Simulation summary

With DFT (r2SCAN), we obtain for tetragonal ZrPd2Zn3 (space group P4mm) an interband ε_2 at 0.5 eV of 117, an interband ε_2 at 0.75 eV of 55, an interband ε_2 at 1 eV of 41, an interband ε_2 at 1.25 eV of 23, an interband ε_2 at 1.5 eV of 15 and an interband ε_2 at 2 eV of 11.